[r2SCAN+rVV10] TaW3S8 [P-6m2], on the lattice of TaW3Se8 (remark: doubtful): density of states within about 0.4 eV of the Fermi level = 0.190 states/eV per atom
[SOGGA] Ag2Cu4Al [Imm2]: density of states within about 0.2 eV of the Fermi level = 0.279 states/eV per atom
[SevenNet-l3i5 (machine-learned potential)] Fe6GaSn [P-6m2]: formation energy = -0.09 eV per atom
[hybrid DFT (HSE06)] GeBi2Te4 [R-3m], +2% equibiaxial strain in (10-10) (remark: doubtful): electron effective mass = 0.13 electron masses
[DFT (PBEsol)] Fe3PtNi4 [C2/m], -4.5% biaxial strain in the (010) plane, other dimensions held: calculated band gap = 0.00 eV
[DFT (r2SCAN)] Sr2BaAsPO8 [R3m]: density = 5.006 g/cm³, mean distance to the nearest neighbour = 1.843 Å, lattice constant a = 5.552 Å, lattice constant c = 20.37 Å, mean distance from the Ba site to its 6 nearest neighbours = 2.699 Å
[OFR2] Pt2PdSe6 [P-31c] (remark: doubtful: it includes the strain energy of another functional's geometry): energy relative to the P-31m order with 67% unlike pairs = 2.813 meV/atom
[DFT (r2SCAN)] CuBr3 [R-3m]: density = 4.791 g/cm³, mean distance to the nearest neighbour = 2.629 Å, lattice constant a = 3.892 Å, lattice constant c = 24.04 Å, mean distance from the Cu site to its 6 nearest neighbours = 2.637 Å
[DFT (r2SCAN)] La2Co4InGa3 [P-4m2], +1% uniaxial deformation along [001]: mean transverse strain = -0.369 %
[hybrid DFT (HSE06)] L12 TiAl3 [Pm-3m]: volume = 15.5 Å³ per atom
[DFT (PBEsol)] Y2CoPdC [P4/mmm], +1% equibiaxial strain in (001): volume = 17.4 Å³ per atom
[hybrid DFT (HSE06)] B8 BaO, -2% equibiaxial strain in (10-10): lattice constant c = 6.462 Å, density = 6.382 g/cm³, mean distance to the nearest neighbour = 2.695 Å, shortest distance from Ba to its first shell of neighbours = 2.695 Å, longest distance from Ba to its first shell of neighbours = 2.751 Å, strain normal to the (10-10) plane = 1.797 %; vs experiment: unstrained BaO (Fm-3m): density = 5.992 g/cm³
[DFT (PBEsol)] La2ZnPtO6 [C2/m]: hole mass (harmonic mean over directions) = 1.707 m_e
[PET-OMat-S (machine-learned potential)] CaGeSe2 [Fd-3m] (remark: without LO-TO splitting): highest zone-center phonon = 223 cm⁻¹
[DD-RSH-CAM] C16H4F6P2O2 [P-1]: calculated band gap = 3.03 eV
[DD-r2SCANH] C6H14P4O4Te2 [P-1], +2.4% biaxial strain in (001), no Poisson relaxation: calculated smallest direct gap = 1.928 eV